Calculated properties

According to HSE06 hybrid DFT, the Ni-Zn-Bi compound Ni9ZnBi2 (space group P4/mmm, #123) (on the lattice of Ni9ZnSb2) has an electronic density of states near the Fermi level (within about 0.4 eV) of 0.276 states/eV per atom, a spin polarization near E_F of 13.82 % and a maximum spin magnetic moment on a single atom of 0.919 Bohr magnetons. According to r2SCAN meta-GGA, tungsten nitride (WN) (space group P6_3mc, #186) (+0.8% biaxial strain in the (0001) plane) has an electronic density of states near the Fermi level (within about 0.4 eV) of 0.351 states/eV per atom and a mean biaxial stress (tension positive) of 5.025 GPa. At the r2SCAN+rVV10 level, zirconium vanadium selenide (ZrV4Se10) (space group P-3m1, #164) shows an electronic density of states near the Fermi level (within about 0.4 eV) of 0.563 states/eV per atom, a spin polarization near E_F of 76.74 % and a maximum spin magnetic moment on a single atom of 1.383 Bohr magnetons. At the SCAN+rVV10 level, the Ba-Mg-La-Fe compound BaMg2LaFe (space group Imma, #74) (C2/m order) shows an electronic density of states near the Fermi level (within about 0.4 eV) of 0.717 states/eV per atom. At the SCAN+rVV10 level, Al3Ga5N4Sb4 (space group R3m, #160) shows an electronic density of states near the Fermi level (within about 0.4 eV) of 0.245 states/eV per atom. At the HSE06 hybrid DFT level, the Fe-Pd-Zn compound FePd2Zn (space group I4/mmm, #139) (spins 90° spiral) shows an electronic density of states near the Fermi level (within about 0.4 eV) of 0.236 states/eV per atom, a maximum spin magnetic moment on a single atom of 3.487 Bohr magnetons and a total energy with respect to the ferromagnetically initialised state of 82.05 meV per Fe atom. According to DFT (PBEsol), the Sc-In-Al-Ga compound Sc8In2AlGa (space group Imm2, #44) (+4.5% biaxial strain in the (100) plane, other dimensions held) has an electronic density of states near the Fermi level (within about 0.4 eV) of 1.197 states/eV per atom, a strain energy E_s of 40.15 meV per atom and a mean biaxial stress (tension positive) of 5.969 GPa. At the r2SCAN meta-GGA level, the Be-Fe compound Be5Fe (space group F-43m, #216) (no spin) shows an electronic density of states near the Fermi level (within about 0.4 eV) of 0.663 states/eV per atom and an energy difference E − E(FM start) of 336.7 meV per Fe atom. According to HSEsol, CoCr6Nb2NiV2 (space group P2/m, #10) has an electronic density of states near the Fermi level (within about 0.4 eV) of 0.844 states/eV per atom. At the HSE12s level, titanium aluminum gallium nitride (Ti6AlGa2N3) (space group C2/c, #15) shows an electronic density of states near the Fermi level (within about 0.4 eV) of 0.337 states/eV per atom. According to SOGGA, C26H12Br4GaS14 (space group P2_1/m, #11) (+1.6% biaxial strain in the (001) plane, other dimensions held) has an electronic density of states near the Fermi level (within about 0.4 eV) of 0.058 states/eV per atom. According to HISS, the Rh-Ni-Ru-Al compound Rh3Ni3Ru2Al8 (space group P4/mmm, #123) has an electronic density of states near the Fermi level (within about 0.4 eV) of 0.211 states/eV per atom.